DFT results

With PBE0-D3(BJ)//ωB97X-D3(BJ), we obtain for cleavage of the IrO–O bond in gas-phase IrO2 (remark: not checked against measurements; includes a large, rough spin-orbit shift; a ground state's spin is unsure) a bond dissociation energy (BDE) at 0 K of 5.28 eV. With r2SCAN-D4//ωB97X-D3(BJ), we obtain for the gas-phase dissociation InH(OEt) → InH + OEt (remark: not checked against measurements; a structure keeps a stray imaginary mode) a bond dissociation energy (BDE) at 0 K of 1.87 eV. Calculations on ZnCl2(OH2)(g) dissociating to ZnCl2(g) and H2O(g) with PBE0-D3(BJ)//ωB97X-D3(BJ) (remark: not checked against measurements) yield a bond dissociation energy (BDE) at 0 K of 0.53 eV. Calculations on the gas-phase dissociation InMe2(OMe) → InMe2 + OCH3 with PBE0-D3(BJ)//ωB97X-D3(BJ) (remark: not checked against measurements) yield a bond dissociation energy (BDE) at 0 K of 3.17 eV. With PBE0-D3(BJ)//ωB97X-D3(BJ), we obtain for the gas-phase dissociation Cu(dmap)2 → Cu(dmap) + dmap (dmap: 1-dimethylamino-2-propoxo) (remark: not checked against measurements) a bond dissociation energy (BDE) at 0 K of 3.64 eV. With CCSD(T)//ωB97X-D3(BJ), we obtain for the gas-phase dissociation BMe(NH2) → BMe + NH2 (remark: not checked against measurements) a bond dissociation energy (BDE) at 0 K of 4.44 eV. Calculations on the gas-phase dissociation TeMe(NHMe) → Te(NHMe) + CH3 with CCSD(T)//ωB97X-D3(BJ) (remark: not checked against measurements) yield a bond dissociation energy (BDE) at 0 K of 2.14 eV. Calculations on W(C6H6)2(g) dissociating to W(C6H6)(g) and C6H6(g) with r2SCAN-D4//ωB97X-D3(BJ) (remark: not checked against measurements; a ground state's spin is unsure) yield a bond dissociation energy (BDE) at 0 K of 4.09 eV. Calculations on the gas-phase dissociation AlMe(SH) → AlMe + SH with r2SCAN-D4//ωB97X-D3(BJ) (remark: not checked against measurements) yield a bond dissociation energy (BDE) at 0 K of 2.85 eV. Calculations on the gas-phase dissociation Ni(CO)3(thf) → Ni(CO)2(thf) + CO (thf: tetrahydrofuran) with ωB97M-V//ωB97X-D3(BJ) (remark: not checked against measurements) yield a bond dissociation energy (BDE) at 0 K of 0.93 eV. Calculations on SnCl3(OAc)(g) dissociating to SnCl3(g) and OAc(g) with r2SCAN-D4//ωB97X-D3(BJ) (remark: not checked against measurements) yield a bond dissociation energy (BDE) at 0 K of 3.25 eV. With ωB97M-V//ωB97X-D3(BJ), we obtain for the gas-phase dissociation CoF4 → CoF3 + F (remark: not checked against measurements) a bond dissociation energy (BDE) at 0 K of 1.51 eV. Calculations on the gas-phase dissociation IrMeF2 → IrMeF + F with PBE0-D3(BJ)//ωB97X-D3(BJ) (remark: not checked against measurements; a ground state's spin is unsure) yield a bond dissociation energy (BDE) at 0 K of 4.52 eV. Calculations on the gas-phase dissociation MgCp2 → MgCp + Cp with PBE0-D3(BJ)//ωB97X-D3(BJ) (remark: not checked against measurements) yield a bond dissociation energy (BDE) at 0 K of 3.32 eV. Calculations on the gas-phase dissociation MoH(CO)3 → MoH(CO)2 + CO with PBE0-D3(BJ)//ωB97X-D3(BJ) (remark: not checked against measurements) yield a bond dissociation energy (BDE) at 0 K of 1.65 eV. With PBE0-D3(BJ)//ωB97X-D3(BJ), we obtain for the gas-phase dissociation AlMe(OH)2 → Al(OH)2 + CH3 (remark: not checked against measurements) a bond dissociation energy (BDE) at 0 K of 3.45 eV. With B2GP-PLYP-D3(BJ)//ωB97X-D3(BJ), we obtain for the gas-phase dissociation AlMeEt → AlEt + CH3 (remark: not checked against measurements) a bond dissociation energy (BDE) at 0 K of 1.89 eV. Calculations on the gas-phase dissociation TiEt → Ti + C2H5 with PBE0-D3(BJ)//ωB97X-D3(BJ) (remark: not checked against measurements; a ground state's spin is unsure) yield a bond dissociation energy (BDE) at 0 K of 2.20 eV. Calculations on cleavage of the SiCl2(OAc)–Cl bond in gas-phase SiCl3(OAc) with ωB97M-V//ωB97X-D3(BJ) (remark: not checked against measurements) yield a bond dissociation energy (BDE) at 0 K of 4.83 eV. With PBE0-D3(BJ)//ωB97X-D3(BJ), we obtain for cleavage of the NbOBr–O bond in gas-phase NbO2Br (remark: not checked against measurements) a bond dissociation energy (BDE) at 0 K of 6.50 eV. With PBE0-D3(BJ)//ωB97X-D3(BJ), we obtain for the gas-phase dissociation Sn(SiCl3)Cl3 → SnCl3 + SiCl3 (remark: not checked against measurements) a bond dissociation energy (BDE) at 0 K of 2.52 eV. With B2GP-PLYP-D3(BJ)//ωB97X-D3(BJ), we obtain for cleavage of the CH3CHBr–H bond in gas-phase C2H5Br (parent molecule: bromoethane) (remark: not checked against measurements) a bond dissociation energy (BDE) at 0 K of 4.08 eV. Calculations on the gas-phase dissociation HfBr(NMe2)3 → Hf(NMe2)3 + Br with B2GP-PLYP-D3(BJ)//ωB97X-D3(BJ) (remark: not checked against measurements) yield a bond dissociation energy (BDE) at 0 K of 5.12 eV. With PBE0-D3(BJ)//ωB97X-D3(BJ), we obtain for the gas-phase dissociation acnac → CH3NCCHC(O)CH3 + CH3 (parent molecule: the neutral radical of the 4-methylamino-3-penten-2-onato ligand) (remark: not checked against measurements) a bond dissociation energy (BDE) at 0 K of 1.69 eV.